[r²SCAN] orthorhombic WNbCsO6 (No. 46): hydrostatic charge constant (dh) = 5.6 pC/N, lowest principal piezoelectric d coefficient (E ∥ polar axis) = -28.9 pC/N, max. piezoelectric shear coefficient d_shear = 111.6 pC/N, maximum thickness-shear mode (TSM) coupling k² = 37.1 %